Task: estimate the PBEsol ΔSCF on r2SCAN+rVV10 geometries result for a C atom (bonded to 2 H, O and C; C-O 1.47 Å, C-C 1.51 Å; one of 2 alike) of intact adsorbed Si(OEt)4 on Mo(110)-(2×1) with 0.5 ML of O in threefold hollow sites (0.89 nm⁻² coverage) (remark: not checked against measurements; at best metastable, as a reacted form is lower).
Answer: core-level C 1s binding-energy shift (relative to C bonded to 2 H, O and C in gaseous Si(OEt)4, after adding the adsorbate-free surface's work function) -0.51 eV